Computed values

Q: What does r2SCAN give for an In atom (bonded to 6 O; 1.90 Å from the defect) at an O vacancy (charge +2; the missing O was bonded to 3 In; nearest metals In at 1.9 Å, In at 2.3 Å, In at 2.3 Å, Ga at 3.0 Å and Ga at 3.5 Å) in a-InGaZnO4 (cooling rate 3 K/ps) (remark: not checked against measurements; a learned potential made the glass; without the cell's charged background, about 0.2 eV higher per unit of positive charge; with the core hole its sign may differ)?
A: The initial-state In 1s binding energy relative to the average for indium in the defect-free film is 0.22 eV and the initial-state indium 1s core-electron binding energy minus that of the same atom without the defect is 0.08 eV.